Calculated properties

[PBEsol] MgHfBi, (100)-oriented film, approximately 11 Å in thickness, {110}-oriented in the parent tetragonal frame, cadmium in place of the outermost magnesium: work function Φ = 4.10 eV
[SOGGA] monoclinic Sc₃Ir₂Ga₄ [C2/m], (110)-oriented surface, 7.8 Å slab: work function Φ = 4.21 eV
[PBEsol] trigonal Hf₃Co₂NiSi₃ [P3m1], (112̄0)-oriented surface, 7.9 Å slab: work function Φ = 4.02 eV
[PBEsol] orthorhombic Sc₆PtCu₅ [Cmmm], (010)-oriented surface, 20.5 Å slab: work function Φ = 3.55 eV
[vdW-DF3-opt1] tetragonal Ca₂LaCu [P4mm], (110)-oriented surface, 5.1 Å slab: work function Φ = 2.93 eV
[HSE06] rhombohedral BaPdAg₂Ga₄ [R3̄m], (101̄0)-oriented surface, 3.8 Å slab: work function Φ = 3.79 eV
[HSE06+D3(BJ)] monoclinic Hf₄NbS₁₀ [C2/m], 2D sheet, 1-layer (remark: doubtful): work function Φ = 5.47 eV
[r2SCAN] trigonal CoNi₃Cu₂ [P3̄m1], (0001)-oriented surface, 12.2 Å slab: work function Φ = 5.21 eV
[r2SCAN] tetragonal TiIn₃ [I4/mmm], (100)-oriented surface, 8.3 Å slab: work function Φ = 4.32 eV
[r2SCAN] hexagonal In₂PAs [P6̄m2], (112̄0)-oriented surface, 7.7 Å slab: work function Φ = 5.60 eV
[HISS] HfAu5 [Cmmm], (010) surface, 18.1 Å film: work function Φ = 5.00 eV
[PBEsol] TaSn₂Se₆, neutral vacancy on the Se sublattice (next to 3 Sn) in a sheet, simulation box of 27 atoms: work function Φ = 5.21 eV
[LDA] BaMgAu2Zn [I-4m2], (100) surface, 4.3 Å film: work function Φ = 2.45 eV
[PBEsol] NbSn₃S₈, Zr-on-Nb substitution in a sheet, site fraction 1/4: work function Φ = 5.71 eV
[r2SCAN] tetragonal VFe₄Pt₅ [P4/mmm], (110)-oriented surface, 7.6 Å slab: work function Φ = 4.84 eV
[r2SCAN] tetragonal ScCoBN [P4/nmm], (100)-oriented surface, 9.9 Å slab: work function Φ = 4.06 eV